Calculated properties

| formula | case | functional | remark | result |
|---|---|---|---|---|
| pristine Ru(0001) | reaction TiCl4 → TiCl3* + Cl* at a full inhibitor layer of acetic acid (bound by AcOH → C2H3O2* + ½ H2; 7.6 per nm²), less one molecule per cell,, 1.57 nm² surface unit cell | rev-vdW-DF2//r2SCAN+rVV10 | not checked against measurements; from a constrained structure, not a true saddle; includes a rearrangement of the surface; the top may be a constrained point on the way into the layer | ΔETS (vs. separated reactants) 0.33 eV; ΔE‡ shift of the TS level by the inhibitor (inhibited − uninhibited, best site on each) 3.10 eV |
| (2×1)-reconstructed Si(100) with each dimer capped by one OH and one H (OH groups all on the same side of the row) | reaction Si-H* + Ru(EtCp)2 → Si-Ru(EtCp)* + EtCpH (Ru(EtCp)2 = bis(ethylcyclopentadienyl)ruthenium) at a full inhibitor layer of (dimethylamino)trimethylsilane (bound by SiMe3(NMe2) + H* → SiC3H9* + C2H7N; 3.4 per nm²), 1.18 nm² surface unit cell | r2SCAN+rVV10 | not checked against measurements; from a constrained structure, not a true saddle | ΔETS (vs. separated reactants) 7.13 eV |
| pristine W(110) | reaction Hf(NMe2)4 → Hf(NMe2)3* + NMe2* (Hf(NMe2)4 = tetrakis(dimethylamido)hafnium) at a full inhibitor layer of C6H6 (bound by C6H6 → C6H5* + ½ H2; 2.7 per nm²), 1.48 nm² surface unit cell | optB88-vdW//r2SCAN+rVV10 | not checked against measurements; from a constrained structure, not a true saddle; the inhibitors move aside, over an unknown barrier | ΔETS (vs. separated reactants) 1.90 eV; ETS − EIS, with the adsorbed state as initial state (IS) 2.99 eV; ΔE‡ shift of the TS level by the inhibitor (inhibited − uninhibited, best site on each) 4.87 eV |
| amorphous Si3N4 with 4.3 NH2 and 4.3 NH per nm² | reaction N-H* + HfCp(NMe2)3 → N-Hf(C5H5)(NMe2)2* + HNMe2 (HfCp(NMe2)3 = (cyclopentadienyl)tris(dimethylamido)hafnium) at a full inhibitor layer of pivalic acid (bound by tBuCOOH + NH2* → C5H9O2* + NH3; 3.4 per nm²), less one molecule per cell,, 1.16 nm² cell | HSE06-D3(BJ)//r2SCAN+rVV10 | not checked against measurements; from a constrained structure, not a true saddle; its edge-sharing tetrahedra may be unusually reactive; one patch of a glass that a learned potential made; the slab has a lower form | ΔETS (vs. separated reactants) 3.14 eV; ETS − EIS, with the adsorbed state as initial state (IS) 4.01 eV; ΔE‡ shift of the TS level by the inhibitor (inhibited − uninhibited, best site on each) 3.74 eV |
| bare Cu(111) | reaction HfCp2Cl2 → Hf(C5H5)2Cl* + Cl* (HfCp2Cl2 = dichlorobis(cyclopentadienyl)hafnium) at a full inhibitor layer of acetylacetone (enol) (bound by Hacac → C5H7O2* + ½ H2; 2.7 per nm²), less one molecule per cell,, 1.48 nm² cell | rev-vdW-DF2//r2SCAN+rVV10 | not checked against measurements; a lower path may exist; the inhibitors move aside, over an unknown barrier | ΔETS (vs. separated reactants) -0.07 eV; ETS − EIS, with the adsorbed state as initial state (IS) 0.77 eV; ΔE‡ shift of the TS level by the inhibitor (inhibited − uninhibited, best site on each) 0.15 eV |
| pristine Mo(110) | reaction Mo(NtBu)2(NMe2)2 → Mo(NtBu)2(NMe2)* + NMe2* (Mo(NtBu)2(NMe2)2 = bis(tert-butylimido)bis(dimethylamido)molybdenum) at a full inhibitor layer of trimethoxy(propyl)silane (bound by Si(nPr)(OMe)3 → SiC5H13O2* + CH2O* + ½ H2; 2.0 per nm²), less one molecule per cell,, 1.54 nm² surface unit cell | rev-vdW-DF2//r2SCAN+rVV10 | not checked against measurements; from a constrained structure, not a true saddle; the inhibitors move aside, over an unknown barrier; the top may be a constrained point on the way into the layer | ΔETS (vs. separated reactants) 1.26 eV; ΔE‡ shift of the TS level by the inhibitor (inhibited − uninhibited, best site on each) 5.27 eV |
| amorphous SiO2 | reaction Si-O + HF → Si-F + H-O of one molecule with one Si-O bond, at one 1.63 Å bond picked as typical, with the attacked Si bonded to 4 O, and the leaving O to 2 Si at an angle of 128° to the bond | PBE0-D3(BJ) on r2SCAN+rVV10 geometries | barely checked against measurements; a learned potential made the glass; probably about 0.2 eV too low, to judge by coupled cluster on molecules | reaction barrier measured from the free molecule and the empty glass 0.99 eV; ΔE‡ relative to the molecule's lowest minimum beside the bond 1.35 eV |
| LaAlO3 glass | reaction La-O + H2O → La-OH + H-O of one molecule with one La-O bond, mean value for 2 representative bonds | r2SCAN on r2SCAN+rVV10 geometries | barely checked against measurements; a learned potential made the glass; probably about 0.2 eV too low, to judge by coupled cluster on molecules; the search is unsure in glasses with a metal; many such bonds gave no path; the molecule may have easier ways to react; at some sites the attacked bond doesn't fully break; at some sites a higher saddle may lie on the way | reaction barrier measured from the free molecule and the empty glass 0.39 eV |